Computed values

| Formula | Symmetry | System | Theory | Remark | Result |
|---|---|---|---|---|---|
| orthorhombic Ni8FeCo | No. 65 | - | PBEsol | doubtful: the average over energy may be far from the value at the Fermi level itself, and can even change the other way | near-Fermi-level density of states (DOS, window half-width ≈ 0.2 eV) 1.271 states/eV per atom |
| Sc4In3N7 | I4/mmm | at 12 GPa | SOGGA11-X | - | calculated Eg 3.27 eV |